Simulation summary

According to HSE, KNaYScTe₄ (P2/m, No. 10) has an average distance d_avg from K to the 6 nearest atoms of 3.376 Å and an average distance d_avg from Na to the 6 nearest atoms of 3.432 Å.